Calculated properties

Crystal & Symmetry & Theory & Mean interband ε″ (800–2500 nm) \\
\hline
ScNb₅C₆ & C2/m & r²SCAN & 27 \\